{"formula": "Sc₂Zr₅O₁₃", "sg": "R3, no. 146", "xc": "r2SCAN meta-GGA", "remark": "signs depend on the cell's orientation", "lattice-mediated part of the Pockels coefficient r13 [pm/V]": 0.84, "lattice-mediated part of the Pockels coefficient r33 [pm/V]": 0.40, "lattice-mediated part of the Pockels coefficient r51 [pm/V]": 0.14, "lattice-mediated part of the Pockels coefficient r22 [pm/V]": -0.11, "lattice-mediated part of the Pockels coefficient r11 [pm/V]": -0.11, "lattice-mediated part of the Pockels coefficient r41 [pm/V]": 0.03}